La3 N11 Si6 (P4bm), (1 0 0) slab, N-terminated, with Si beneath, from the bulk band edges
functional: HSE
VBM depth below vacuum: 5.26 eV

TlPbI3 (Cmcm), (001) surface, ending in half a plane of TlI over I, from the bulk band edges
functional: r²SCAN+rVV10
VBM depth below vacuum: 6.09 eV

Ag2 Cd1 S3 Se1 Si1 (Cm), (1 1 0) slab, terminated by half a plane of Se, with Cd beneath, from the bulk band edges
functional: r²SCAN
VBM depth below vacuum: 5.48 eV

triclinic La2W2O9, (1 0 0) slab, O-terminated, with La beneath, from the bulk band edges
functional: HSE
VBM depth below vacuum: 7.38 eV